[r²SCAN] amorphous mixed oxide of indium, gallium and zinc in the atomic proportions 2:1:2, In atom (bonded to 6 O; 3.86 Å from the defect) at an O vacancy holding one H (charge +1; as H on metal; the missing O was bonded to 3 In; nearest metals In at 2.1 Å, In at 2.1 Å, In at 2.6 Å, In at 3.3 Å and Zn at 3.5 Å) (remark: not checked against measurements; a learned potential made the glass; without the cell's charged background, about 0.2 eV higher per unit of positive charge; with the core hole its sign may differ): initial-state In 1s binding-energy shift (relative to its element's mean in the defect-free film) = -0.01 eV, initial-state In 1s binding-energy shift (relative to the same atom without the defect) = 0.17 eV
[GGA-PBEsol] Mn on the Al site at the Σ3 (112)[1-10] symmetric tilt grain boundary of CsCl-type RuAl, 1.15 solute atoms per nm² (remark: not checked against measurements): segregation energy from the same sort of site in bulk RuAl (negative if bound) (most stable site) = -0.24 eV
[scalar-relativistic CCSD(T)] oxygen–cadmium neutral-atom pair in isolation, lowest electronic state found, relative to the separate atoms (remark: not checked against measurements): interaction energy (1.8 Å apart) = -0.711 eV, interaction energy (2 Å apart) = -0.801 eV
[r²SCAN+rVV10] hydroxylated (0001) surface of wurtzite ZnO with 5.6 bridging OH groups per nm², inhibitor layer of butanethiol (bound by BuSH + OH* → C4H9S* + H2O), 1.44 nm² cell (remark: this method missed its lab check on layers' densities and losses): reaction energy per added molecule (from 0 to 0.7 per nm²) = -0.76 eV, reaction energy per added molecule (from 0.7 to 1.4 per nm²) = -0.81 eV, reaction energy per added molecule (from 1.4 to 2.1 per nm²) = -0.88 eV, reaction energy per added molecule (from 2.1 to 2.8 per nm²) = -0.83 eV, reaction energy per added molecule (from 2.8 to 3.5 per nm²) = -0.50 eV, reaction energy per added molecule (from 3.5 to 4.2 per nm²) = -1.00 eV
[ωB97M-V/C-PCM//B3LYP-D4] aqueous cleavage of the As-O bond of As(OH)2-OAs(OH)2 (a cluster model of the native oxide of a III-V compound of As) by F⁻, 3 further explicit waters, etchant at 1 mol/L, associative path (remark: this method missed its lab check; the vibrations don't confirm a saddle): Gibbs energy of the first transition state relative to the separated reactants (As-F forms, 25 °C) = 38.5 kJ/mol
[r²SCAN] additional K atom in carbon-doped oxide (SiCOH) with one methyl per Si atom, charge +1, mean over cells' lowest sites (remark: this method missed its lab check; the glass is a bond-switching model): distance from K to its nearest atom = 2.67 Å
[ωB97M-V//ωB97X-D3(BJ)] FeI(CO)⁺ + I + 2e⁻ channel in electron ionization of gaseous FeI2(CO) (remark: not checked against measurements; includes a large, rough spin-orbit shift): thermochemical threshold energy at 0 K = 10.26 eV
[harmonic transition-state theory on r²SCAN+rVV10//rev-vdW-DF2] the reaction SiF2* → SiF* + F* on Si-terminated tetragonal MoSi2(112) (remark: the same calculation in rev-vdW-DF2 missed its lab check on barriers; the surface itself rearranges): log10 of the forward rate constant in s⁻¹ (200 °C) = 5.6, log10 of the forward rate constant in s⁻¹ (300 °C) = 6.7, log10 of the forward rate constant in s⁻¹ (400 °C) = 7.6, log10 of the backward rate constant in s⁻¹ (300 °C, per site at unit coverages) = 5.3, log10 of the reaction probability per collision from the gas (300 °C) = 0.0
[rev-vdW-DF2] an adlayer of CHC on Si-terminated Mo3Si(110), 1.35 nm² cell (remark: not checked against measurements; the surface itself rearranges): mean formation energy per adsorbate (7.4 per nm², against CH4(g) and H2(g)) = 2.92 eV, mean formation energy per adsorbate (8.1 per nm², against CH4(g) and H2(g)) = 3.05 eV, mean formation energy per adsorbate (8.9 per nm², against CH4(g) and H2(g)) = 3.17 eV, mean formation energy per adsorbate (11.8 per nm², against CH4(g) and H2(g)) = 3.44 eV
[r²SCAN] molecular O2 trapped interstitially in an amorphous In/Ga/Zn oxide, In:Ga:Zn = 1:4:1, at a site beside a void where it rests at charge 0 as a triplet O2 molecule, with O bonded to no metal, and O bonded to no metal (remark: a learned potential made the glass; not checked against measurements, and a related check on crystals missed; one site in one model): effective correlation energy U = -0.05 eV
[r²SCAN+rVV10] hydroxylated MgO(111), with 13.1 bridging OH per nm², reaction OH* + CF3COOH → O2CCF3* + H2O (surface group's replacement), 0.91 nm² cell (remark: the saddle covers only a later part of the step; the saddle may be that of another motion): H-O distance at the transition state (a bond that the reaction forms) = 0.96 Å, Mg-O distance at the transition state (a bond that the reaction forms) = 3.77 Å, O-H distance at the transition state (a bond that the reaction breaks) = 2.48 Å, Mg-O distance at the transition state (a bond that the reaction breaks, shortest of 3) = 3.31 Å, Mg-O distance at the transition state (a bond that the reaction breaks, longest of 3) = 4.14 Å, lower bound on the transition state's imaginary frequency = 94 cm-1
[HSE06 (relaxed in HSE06)] F-doped amorphous In-Zn-O (one F_O, In:Zn = 1:5), at an O site originally bonded to Zn at 1.96 Å, Zn at 1.98 Å, Zn at 2.00 Å, In at 2.23 Å (remark: a learned potential made the glass; not checked against measurements; one site in one model): transition level below conduction band (+1/-1) = -1.06 eV